Simulation summary

1. tetragonal CaMgLi (I4mm): PET-OMat-S (machine-learned potential) minimum optical phonon frequency ω$_{min}$ at the Γ point (imaginary modes negative) 148.0 cm-1